Computed values

| formula | symmetry | method | result |
|---|---|---|---|
| FeCuBr3Cl | #1 | r2SCAN+U+rVV10 | electrons per atom (filled shells, Cl 3p) 5.5; band centre from the valence band top (filled shells, Cl 3p) -3.55 eV |
| Ni3Ge | Fm-3m | r²SCAN | electrons per atom (filled shells, Ni 3d) 8.9; band centre from the Fermi level (filled shells, Ni 3d) -1.95 eV; electrons per atom (filled shells, Ge 4s) 1.4; band centre from the Fermi level (filled shells, Ge 4s) -10.23 eV; electrons per atom (filled shells, Ge 4p) 3.2; band centre from the Fermi level (filled shells, Ge 4p) -4.93 eV |
| Co12Nb2P7 | #174 | r²SCAN | electrons per atom (filled shells, Nb 4d) 4.4; band centre from the Fermi level (filled shells, Nb 4d) -3.09 eV; electrons per atom (filled shells, Co 3d) 7.9; band centre from the Fermi level (filled shells, Co 3d) -2.40 eV; electrons per atom (filled shells, P 3p) 3.7; band centre from the Fermi level (filled shells, P 3p) -5.84 eV |
| PtNiTi2Ge2 | #6 | r²SCAN | electrons per atom (filled shells, Ge 4s) 1.5; band centre from the valence band top (filled shells, Ge 4s) -8.95 eV; electrons per atom (filled shells, Ge 4p) 3.2; band centre from the valence band top (filled shells, Ge 4p) -3.05 eV |
| NiZr3Si2 | #62 | r²SCAN | electrons per atom (filled shells, Zr 4d) 3.1; band centre from the Fermi level (filled shells, Zr 4d) -1.99 eV; electrons per atom (filled shells, Ni 3d) 8.8; band centre from the Fermi level (filled shells, Ni 3d) -2.47 eV; electrons per atom (filled shells, Si 3p) 3.1; band centre from the Fermi level (filled shells, Si 3p) -2.86 eV |
| MnInAlTe4 | I-4 | r2SCAN+rVV10 | electrons per atom (filled shells, Te 5s) 1.7; band centre from the valence band top (filled shells, Te 5s) -10.75 eV; electrons per atom (filled shells, Te 5p) 4.5; band centre from the valence band top (filled shells, Te 5p) -2.13 eV |
| GdKCs2At6 | #225 | r2SCAN+rVV10 | electrons per atom (filled shells, Gd 4f) 7.1; band centre from the valence band top (filled shells, Gd 4f) -4.66 eV; electrons per atom (filled shells, At 6p) 5.5; band centre from the valence band top (filled shells, At 6p) -1.12 eV |
| Pd2GeSi | #11 | r²SCAN | electrons per atom (filled shells, Pd 4d) 9.2; band centre from the Fermi level (filled shells, Pd 4d) -4.34 eV; electrons per atom (filled shells, Ge 4s) 1.5; band centre from the Fermi level (filled shells, Ge 4s) -8.96 eV; electrons per atom (filled shells, Ge 4p) 2.7; band centre from the Fermi level (filled shells, Ge 4p) -4.05 eV |
| C17H18BrO2P | #2 | r2SCAN+rVV10 | electrons per atom (filled shells, C 2p) 2.9; band centre from the valence band top (filled shells, C 2p) -4.12 eV; electrons per atom (filled shells, H 1s) 0.7; band centre from the valence band top (filled shells, H 1s) -5.11 eV; electrons per atom (filled shells, P 3p) 1.9; band centre from the valence band top (filled shells, P 3p) -5.39 eV |
| BiTlK2 | #57 | r2SCAN+rVV10 | electrons per atom (filled shells, K 3p) 6.0; band centre from the Fermi level (filled shells, K 3p) -14.71 eV; electrons per atom (filled shells, Tl 6s) 1.6; band centre from the Fermi level (filled shells, Tl 6s) -5.66 eV; electrons per atom (filled shells, Tl 6p) 1.8; electrons per atom (filled shells, Bi 6s) 1.8 |
| C8H12MnN10O2 | Cc | r2SCAN+rVV10 | electrons per atom (filled shells, Mn 3d) 5.2; band centre from the valence band top (filled shells, Mn 3d) -1.88 eV; electrons per atom (filled shells, C 2p) 2.4; band centre from the valence band top (filled shells, C 2p) -5.91 eV; electrons per atom (filled shells, O 2p) 4.7; band centre from the valence band top (filled shells, O 2p) -4.92 eV |
| AgIn5Se8 | C2 | r2SCAN+rVV10 | electrons per atom (filled shells, Ag 4d) 9.8; band centre from the valence band top (filled shells, Ag 4d) -2.99 eV; electrons per atom (filled shells, In 5s) 1.0; band centre from the valence band top (filled shells, In 5s) -6.27 eV; electrons per atom (filled shells, In 5p) 1.6; electrons per atom (filled shells, Se 4p) 4.5 |